1. reaction of NbF5 with HCl to form NbClF4 and HF in the gas phase: r²SCAN-D4//ωB97X-D3(BJ) (remark: the same calculation in ωB97M-V missed its lab check on transition metals' reaction enthalpies) ΔrH(298 K) 30.9 kJ mol⁻¹
2. the gas-phase reaction SiCl3(CH2CH2CH3) + SiH(OSiH3)3 → SiHCl2(CH2CH2CH3) + SiCl(OSiH3)3, second reactant: a molecular model of a hydride; surface modeled: silica: CCSD(T)//ωB97X-D3(BJ) (remark: not checked against measurements) ΔrH(298 K) -7.6 kJ mol⁻¹